{"compound": "tetragonal Ba2SrWO6", "space_group": "I4/m", "method": "r²SCAN", "electron effective mass m* [m₀]": 0.88}
{"compound": "trigonal Cs3Pb2SnCl9", "space_group": "P-3m1", "method": "r²SCAN+rVV10", "theoretical E_gap [eV]": 1.74}
{"compound": "AgMnS2", "space_group": "P-1", "method": "r²SCAN", "effective electron mass at 21° to the [1−1−1] direction [m₀]": 0.24, "effective electron mass at 27° to the [111] direction [m₀]": 0.45, "effective electron mass at 19° to the [01−1] direction [m₀]": 3.5}
{"compound": "monoclinic LaSnTe3", "space_group": "C2/m", "method": "r²SCAN+rVV10", "electron effective mass m* [m₀]": 0.25}
{"compound": "Sr2Pt3AuGe4", "space_group": "P-4m2", "method": "r²SCAN", "density of states at the Fermi level [per eV per atom]": 0.40}
{"compound": "monoclinic KCr5O8", "space_group": "C2/m", "method": "r²SCAN+U", "main component Vzz of the EFG tensor at K [×10²¹ V/m²]": 2.83, "ηQ(K)": 0.96, "magnitude of e²qQ/h at the K site [MHz]": 4.12, "position of the highest-frequency peak in the potassium NQR spectrum [MHz]": 2.35}
{"compound": "Nd7AsBr12", "space_group": "R-3", "method": "r²SCAN+rVV10", "Nd 5d partial density of states at the Fermi level per eV per Nd atom": 0.42, "As 4s partial density of states at the Fermi level per eV per As atom": 0.00, "As 4p partial density of states at the Fermi level per eV per As atom": 0.016, "Br 4p partial density of states at the Fermi level per eV per Br atom": 0.029}
{"compound": "Sr3LaB24", "space_group": "Cmmm", "method": "r²SCAN", "volume per atom [Å³ per atom]": 10.4}
{"compound": "tetragonal Cr4Rh5Ir4", "space_group": "I4/m", "method": "r²SCAN", "ΔEf [eV per atom]": -0.16}
{"compound": "ScMgCu2Ga2", "space_group": "P-3m1", "method": "r²SCAN", "volume per atom [Å³ per atom]": 16.0}
{"compound": "tetragonal ZrPt6Cd", "space_group": "P4/mmm", "method": "r²SCAN", "reflectivity for light of wavelength 450 nm [%]": 67, "reflectivity for light of wavelength 550 nm [%]": 61, "reflectivity for light of wavelength 633 nm [%]": 59, "reflectivity for light of wavelength 650 nm [%]": 58}
{"compound": "monoclinic Zr2Ti4Au3N3", "space_group": "C2/c", "method": "r²SCAN", "density of states at the Fermi level [per eV per atom]": 0.52}
{"compound": "orthorhombic BaMg4Au", "space_group": "Pmma", "method": "r²SCAN", "density of states at the Fermi level [per eV per atom]": 0.63}
{"compound": "TmZn3", "space_group": "Pnma", "method": "r²SCAN", "shortest Zn–Zn bond length [Å]": 2.54, "shortest Tm–Zn distance [Å]": 2.92}
{"compound": "monoclinic YAuO3", "space_group": "P2_1/m", "method": "r²SCAN", "shortest Au–O distance [Å]": 1.99, "shortest Y–O distance [Å]": 2.31}
{"compound": "NbON", "space_group": "C2/m", "method": "r²SCAN", "second-order elastic constant C46 [GPa]": -5.8}
{"compound": "rhombohedral CsK2TlBr6", "space_group": "R3", "method": "HSE", "theoretical direct band gap [eV]": 3.02, "bandgap calculated with spin–orbit coupling (SOC) [eV]": 2.82, "theoretical smallest same-k valence-to-conduction gap with SOC [eV]": 2.90}
{"compound": "monoclinic Ba2Zn2P3", "space_group": "C2/m", "method": "r²SCAN+rVV10", "5p-projected electron count per Ba site in the occupied bands": 6.0, "occupied Ba 5p band center relative to the valence band maximum [eV]": -13.58, "3d-projected electron count per Zn site in the occupied bands": 10, "occupied Zn 3d band center relative to the valence band maximum [eV]": -7.50, "3p-projected electron count per P site in the occupied bands": 4.7, "occupied P 3p band center relative to the valence band maximum [eV]": -2.70}
{"compound": "triclinic HgMnBr5", "space_group": "P-1", "method": "r²SCAN+U+rVV10", "net magnetization [μB per atom]": 0.57}
{"compound": "tetragonal MoPt4", "space_group": "I4/m", "method": "r²SCAN", "bandgap calculated with spin–orbit coupling (SOC) [eV]": 0.00}
{"compound": "monoclinic Mg2RhGeSi", "space_group": "C2/m", "method": "r²SCAN", "second-order elastic constant C46 [GPa]": 0.4}
{"compound": "orthorhombic TiPt6Cu5", "space_group": "Cmmm", "method": "r²SCAN", "interband ε2 at 0.5 eV": 77, "interband ε2 at 0.75 eV": 51, "interband ε2 at 1 eV": 41, "interband ε2 at 1.25 eV": 34, "interband ε2 at 1.5 eV": 33, "interband ε2 at 2 eV": 27}
{"compound": "Ca5InSn4", "space_group": "P4/mmm", "method": "r²SCAN", "plasma frequency [eV]": 5.29, "r.m.s. Fermi speed [×10⁵ m/s]": 9.41, "bulk resistivity × electron mean free path [×10⁻¹⁶ Ω m²]": 18.2, "lowest plasma frequency ωp [eV]": 1.99, "ħω_p (max) [eV]": 6.32, "ρ × λ (best axis) [×10⁻¹⁶ Ω m²]": 13.1}
{"compound": "orthorhombic ZnCoGeO4", "space_group": "Cmcm", "method": "r²SCAN+U", "average Bader volume per Zn atom [Å3]": 10.3, "average Bader volume per Co atom [Å3]": 9.2, "average Bader volume per Ge atom [Å3]": 7.7, "average Bader volume per O atom [Å3]": 12.5}